Computed values

We ran r2SCAN on an O atom (bonded to 3 In and 1 Ga; 3.15 Å from the defect) at interstitial H (charge +1; as a hydroxyl; nearest metals In at 2.7 Å, In at 2.7 Å, Ga at 2.9 Å, In at 3.6 Å and Ga at 4.0 Å) in amorphous InGaZnO4 with a low mass density of 5.53 g cm⁻³ (remark: not checked against measurements; a learned potential made the glass; without the cell's charged background, about 0.2 eV higher per unit of positive charge; with the core hole its sign may differ) and found that its initial-state O 1s core-level shift (CLS) from the mean O binding energy in the defect-free film is 0.02 eV and its O 1s binding energy shift without final-state effects, relative to the same atom in the absence of the defect is -0.07 eV.